{"formula": "AlF3", "sg": "Pm-3m", "case": "-1% biaxial strain in the (001) plane", "xc": "r2SCAN meta-GGA", "average electron effective mass [m_e]": 0.57}
{"formula": "Al2InGaO6", "sg": "P-6m2", "xc": "DFT (PBEsol)", "average electron effective mass [m_e]": 0.26}
{"formula": "SbAl₅PAs₅", "sg": "Cm", "xc": "r2SCAN meta-GGA", "average electron effective mass [m_e]": 0.34}
{"formula": "γ-LiAlO₂", "case": "+0.8% biaxial strain in the (001) plane", "xc": "DFT (PBEsol)", "average electron effective mass [m_e]": 0.47}
{"formula": "Zr₃HfO₈", "sg": "P4/mmm", "case": "at 3 GPa", "xc": "DFT-LDA", "average electron effective mass [m_e]": 0.76}
{"formula": "TiO₂-II", "sg": "Pbcn", "xc": "r2SCAN meta-GGA", "remark": "doubtful", "average electron effective mass [m_e]": 2.02, "experimental value": "TiO2 (anatase, I41/amd): electron mass 1 m_e (approximate)"}
{"formula": "K2PbSnO3", "sg": "C2", "xc": "DFT (PBEsol)", "average electron effective mass [m_e]": 0.53}
{"formula": "CdZn6O7", "sg": "Imm2", "xc": "DFT-LDA", "average electron effective mass [m_e]": 0.07}